## Ni2 Pb1 Sn3 Zn1 (Cm)
MACE-MPA-0 (machine-learned potential) results
shear modulus (Hill average): 28.89 GPa
Young's modulus (Hill average): 75.66 GPa
highest zone-centre vibration of the computed cell: 185.0 cm⁻¹
energy of mixing from Ni2ZnSn4 and Ni2ZnPb4 in the R-3m structure: 10.06 meV/atom
Poisson's ratio (Hill average): 0.310
longitudinal speed of sound in a polycrystal: 3.518 km/s

## SnGe3Si2N8 (R-3m), neutral Si vacancy, 56-atom cell
DFT-PBEsol results
remark: doubtful: the moment doesn't fit the electron count, so bands are partly filled on this k-mesh
net spin moment of the cell: 3.414 μB
largest spin moment on one atom: 0.394 μB

## AgZnPS2O2 (C2)
RPA@r²SCAN results
remark: doubtful: it includes the strain energy of another functional's geometry
energy of formation: -1.16 eV/atom

## Ge1 Si2 Sn3 (I4̄m2), neutral germanium vacancy defect (Vac(Ge)), 30-atom cell, from the pure elements
DFT (LDA) results
remark: doubtful: it includes the strain energy of another functional's geometry
defect formation energy: 2.32 eV

## Sc3Rh4Zn (R-3m)
PET-OMat-S (machine-learned potential) results
elastic constant C44: 55.69 GPa
Poisson's ratio (Hill average): 0.316
longitudinal speed of sound in a polycrystal: 5.248 km/s
transverse speed of sound in a polycrystal: 2.720 km/s
elastic Debye temperature: 359.8 K

## cubic BaNbO₃, germanium atom occupying a niobium lattice site (Ge(Nb)), 7.14% Ge
HSE12s results
density of states within about 0.4 eV of the Fermi level: 0.207 states/eV per atom

## Hf2CSi (P63/mmc), neutral Hf interstitial, 32-atom cell
HSEsol results
density of states within about 0.4 eV of the Fermi level: 0.318 states/eV per atom

## In3 S1 Se2 (P3m1), neutral selenium vacancy defect (Vac(Se)) (site 1 of 4), 48-atom cell
r²SCAN+D3(BJ) results
mean outward shift of the defect site's first shell of neighbours: -0.253 Å
largest shift of a host atom: 0.256 Å

## In1 Pd12 Y3 (P4/mmm), hafnium atom occupying an yttrium lattice site (Hf(Y)) (site 2 of 2), 1 in 6
DFT-r2SCAN results
substitution energy: -0.15 eV

## Mg2GaSbN4 (Pmn21), Co substituting for Ga, 1 in 4
PBEsol+U results
net spin moment of the cell: 4 μB
largest spin moment on one atom: 2.836 μB

## LaRh6In5 (Cmmm), (010) surface, 20.4 Å film
HISS results
remark: doubtful: it includes the strain energy of another functional's geometry
surface energy: 1.50 J/m2

## Pd1 Sc6 Si2 (P6̄2m)
DFT-r2SCAN results
lattice constant a: 7.342 Å
lattice constant c: 3.950 Å
density: 3.893 g/cm³
mean distance to the nearest neighbour: 2.824 Å
shortest distance between two atoms: 2.750 Å

## MnPt3Sb8 (R-3), (0001) surface, 11.1 Å film
DFT-r2SCAN results
remark: not the ground state; doubtful: it includes the strain energy of another functional's geometry
surface energy: 1.04 J/m2

## LaRhNiP2 (P4/nmm), (100) surface, 8.1 Å film
DFT-HSE06 results
calculated band gap: 0.00 eV

## Al5 As4 N1 (Cm), neutral aluminum vacancy defect (Vac(Al)) (site 5 of 5), 50-atom cell
DFT-HSE06 results
calculated widest gap near the Fermi level: 1.357 eV
calculated gap between filled and empty levels: 0.000 eV

## Mo1 Nb5 (P4/mmm)
DFT (LDA) results
calculated band gap: 0.00 eV

## Al4 Au2 Sc3 (C2/m)
DFT-r2SCAN results
mean distance from Al to its 3 nearest neighbours: 2.574 Å

## Al1 C4 Nb2 Ti1 (P1̄), neutral antisite aluminum on the niobium sublattice (Al(Nb)), 32-atom cell
DFT-r2SCAN results
mean outward shift of the defect site's first shell of neighbours: -0.018 Å
largest shift of a host atom: 0.046 Å

## PbMn2I6 (C2/m), sheet, 1 layer
SevenNet-l3i5+D3(BJ) (machine-learned potential) results
cleavage energy: 0.21 J/m2

## Mg4 Nb1 Rh5 (P4/mmm)
DFT-PBEsol results
density of states within about 0.2 eV of the Fermi level: 0.521 states/eV per atom
shear modulus (Hill average): 62.75 GPa
Young's modulus (Hill average): 163.0 GPa
elastic constant C11: 189.6 GPa
elastic constant C12: 110.9 GPa
elastic constant C13: 104.0 GPa

## Ge3 S2 Se3 Sn2 (Cm), lithium atom occupying a germanium lattice site (Li(Ge)) (site 1 of 3), 1 in 9
DFT-HSE06 results
remark: doubtful: it includes the strain energy of another functional's geometry
substitution energy: -2.19 eV

## NbSn (Cmcm), (010) surface, 10.2 Å film
PBEsol+DMFT results
largest lasting moment of a d shell in the paramagnet: 0.166 μB
largest instantaneous moment of a d shell: 1.774 μB
mass enhancement of the quasiparticles: 1.105

## Ag1 As1 O2 (C2)
DFT-PBEsol results
volume: 16.2 Å³/atom

## MgSc2B6 (P6/mmm), (10-10) surface, 18.6 Å film
HSEsol results
density of states within about 0.2 eV of the Fermi level: 0.158 states/eV per atom

## Al1 Ga3 Ge4 Mn4 (I4mm)
DFT-r2SCAN results
transverse speed of sound in a polycrystal: 2.969 km/s
elastic Debye temperature: 389.8 K

## Nb1 O8 Ti2 V1(010) (Imm2), 9.8 Å film
MS-B86bl results
net moment: 0.17 μB/atom

## Co1 Ir1 Si2 Sr1(100) (I4̄m2), 8.0 Å film
DFT-r2SCAN results
surface energy: 1.57 J/m2

## Y3Si2 (P4/mbm)
HISS results
density of states within about 0.4 eV of the Fermi level: 0.605 states/eV per atom

## Mg3Ag2Ga9 (C2/m), (100) surface, 12.0 Å film
DFT-r2SCAN results
surface energy: 0.74 J/m2

## Ca1 Cu2 O4 (I4₁/a), zinc atom occupying a copper lattice site (Zn(Cu)), 1 in 8
DFT-r2SCAN results
lattice constant a: 5.728 Å
lattice constant c: 9.466 Å
mean distance from the doped site to its 4 nearest neighbours: 1.917 Å
change in volume per atom: 0.809 %

## Rb2 S4 Sc1 Y1(112̄0) (P3̄m1), 9.8 Å film
HISS results
electron affinity: 1.64 eV

## Au1 Ca1 Ge1 Y1 (F4̄3m)
DFT-r2SCAN results
volume: 23.2 Å³/atom